When Ba<sub>2</sub>SnS<sub>4</sub> [Ama2] is calculated with HSE06 hybrid DFT (remark: doubtful: it includes the strain energy of another functional's geometry), the formation enthalpy is -1.60 eV atom⁻¹.
We ran MACE-MPA-0 (machine-learned potential) on BaPdS<sub>2</sub>O<sub>6</sub> [C2/c] and found that its formation enthalpy is -1.68 eV atom⁻¹.
When NiZnGa [P4<sub>2</sub>/mmc] is calculated with TM, the formation enthalpy is -0.26 eV atom⁻¹.
When PbZn3TeSe3 [Pm] is calculated with rSCAN (remark: doubtful: it includes the strain energy of another functional's geometry), the formation enthalpy is -0.61 eV atom⁻¹.
When BaCoAsO<sub>6</sub> [P312] is calculated with r2SCAN meta-GGA, the formation enthalpy is -1.67 eV atom⁻¹.
When A15 V<sub>3</sub>Ge is calculated with HSE06 hybrid DFT, the formation enthalpy is -0.45 eV atom⁻¹. As measured, it has a formation enthalpy of -141.2 kJ/mol (cubic, 298 K).
When MoRu<sub>3</sub>Co<sub>2</sub> [P-6m2] is calculated with r2SCAN+rVV10, the formation enthalpy is 0.20 eV atom⁻¹.
We ran r2SCAN meta-GGA on Li<sub>6</sub>PO<sub>5</sub>F [F-43m] and found that its formation enthalpy is -2.42 eV atom⁻¹.